First-principles data

Q: What does DFT-r2SCAN give for Ba2Ga3Ni2 [C2/m, No. 12]?
A: The shear elastic modulus is 27.1 GPa, the Young's modulus (Y) is 70.9 GPa, the Poisson ratio is 0.31, the ρ is 6.56 g/cc, the inverse volume compressibility is 59.9 GPa and the universal anisotropic index is 1.7.

Q: What does DFT-r2SCAN give for Al6PtSr [P4/mmm, No. 123]?
A: The shear elastic modulus is 48.4 GPa, the Young's modulus (Y) is 121 GPa, the Poisson ratio is 0.26, the ρ is 4.62 g/cc, the inverse volume compressibility is 82.9 GPa and the universal anisotropic index is 0.15.

Q: What does r2SCAN+U give for CoO3V [P-1, No. 2]?
A: The shear elastic modulus is 75.6 GPa, the Young's modulus (Y) is 200 GPa, the Poisson ratio is 0.32, the ρ is 5.21 g/cc, the inverse volume compressibility is 183 GPa and the universal anisotropic index is 0.29.

Q: What does DFT-r2SCAN give for Rb2Ti6O13 [C2/m]?
A: The shear elastic modulus is 61.0 GPa, the Young's modulus (Y) is 158 GPa, the Poisson ratio is 0.30, the ρ is 4.05 g/cc, the inverse volume compressibility is 125 GPa and the universal anisotropic index is 0.57.

Task: estimate the DFT-r2SCAN result for GaLuPd [Pnma, No. 62].
Answer: shear elastic modulus 31.9 GPa, Young's modulus (Y) 87.4 GPa, Poisson ratio 0.37, ρ 10.4 g/cc, inverse volume compressibility 111 GPa and universal anisotropic index 0.95

Q: What does DFT-r2SCAN give for Cd3Sc [P63/mmc, No. 194]?
A: The shear elastic modulus is 28.5 GPa, the Young's modulus (Y) is 75.2 GPa, the Poisson ratio is 0.32, the ρ is 7.52 g/cc, the inverse volume compressibility is 69.7 GPa and the universal anisotropic index is 0.51.

Task: estimate the DFT-r2SCAN result for Mg2Pd9Sb [P4/mmm, No. 123].
Answer: shear elastic modulus 42.4 GPa, Young's modulus (Y) 116 GPa, Poisson ratio 0.37, ρ 10 g/cc, inverse volume compressibility 149 GPa and universal anisotropic index 2.1

Q: What does DFT-r2SCAN give for MgNSc2Ti [P4/mmm, No. 123]?
A: The shear elastic modulus is 82.3 GPa, the Young's modulus (Y) is 198 GPa, the Poisson ratio is 0.20, the ρ is 3.44 g/cc, the inverse volume compressibility is 110 GPa and the universal anisotropic index is 0.14.